DFT results

r2SCAN predicts that Gd2Co2Al in Immm, #71 has an E_f of -0.23 eV atom⁻¹. r2SCAN predicts that Mg2GaPN4 in Pc, #7 (temperature: 300) has a r2SCAN BTE lattice thermal conductivity along c at 300 K of 43.63 W/m-K. r2SCAN predicts that HoNiSn in Pnma, #62 (remark: 4f moments left out) has a net magnetic moment μ of 0.00 μ_B/atom. HSE06 gives MgGa2SiN4 in Pmn21, #31 a calculated band gap of 4.46 eV. r²SCAN+rVV10 gives the (510) surface of Ba5Bi2O2 in Ima2 a surface energy γ of 0.60 J m-2. r2SCAN gives orthorhombic disilver sulfate in Fddd, #70 a B_0 of 68 GPa. r2SCAN predicts that La4Pt3 in R-3c, #167 has a ρ_ph(300 K) along the most conductive axis of 166.66 μΩ cm. r²SCAN+rVV10 gives Mg2SbN in P63/mmc, #194 a calculated band gap of 0.00 eV. Boltzmann equation in r²SCAN predicts that Bi3W2AsO12 in P1, #1 has an off-diagonal fraction κ_OD/κ_L at 300 K (BTE, r2SCAN) of 19.88 %, a κ_L,max/κ_L,min at 300 K (r2SCAN, BTE) of 1.64, a smallest principal value of the lattice thermal conductivity tensor at 300 K from the Boltzmann transport equation with r²SCAN of 1.56 W/m-K, an average phonon broadening relative to mode frequency at 300 K from the BTE with the r2SCAN functional of 2.82 % and a Tr(κ_L)/3 at 300 K from DFT (r2SCAN) and the Boltzmann transport equation of 2.16 W/m-K. r2SCAN gives Ga2Al4O8(O2) in Pnnm, #58 a net magnetic moment μ of 0.00 μ_B/atom. HSE06 predicts that CdSnSbP in Cc, #9 has a κ_ph(300 K) along a from HSE06 Boltzmann transport calculations of 7.06 W/m-K, a κ_lat along the b axis at 300 K from the phonon Boltzmann equation in HSE06 of 6.53 W/m-K, a c-axis κ_l at T = 300 K obtained by solving the BTE at the HSE06 level of 7.00 W/m-K, a thermal-conductivity-weighted median phonon mean free path at 300 K from HSE06 BTE calculations of 215.7 nm, an orientation-averaged phonon thermal conductivity at 300 K excluding phonon-isotope scattering (BTE with the HSE06 hybrid functional) of 7.14 W/m-K and a four-phonon scattering fraction for heat-carrying phonons at 300 K (BTE, HSE06) of 13.1 %. HSE06 predicts that BaCaMgP2 in Cmc21 has an E_f of -1.20 eV atom⁻¹. r2SCAN gives Sr7ZrN6 in Pbcn a net magnetic moment μ of 0.00 μ_B/atom. r²SCAN+rVV10 predicts that Sb8Se3 in R-3m has a V/N of 29.2 Å³/atom. r2SCAN predicts that La2Co2Cl in P-6m2, #187 (remark: the magnetic order is undecided) has a net magnetic moment μ of 0.51 μ_B/atom. r²SCAN+DMFT at 600 K with a fixed double counting gives Mn4Fe3Al in Fmmm (double counting: fixed, bands: r2scan, kelvin: 600) a resistivity change with the assumed scattering rate scaled by 0.1 of 8 %, a thermoelectric power factor S²σ of the paramagnetic phase at 600 K from DMFT of 0.0 μW/(cm K²) and an electronic contribution to the thermal conductivity of the paramagnetic phase at 600 K (DMFT) of 15.5 W/m-K.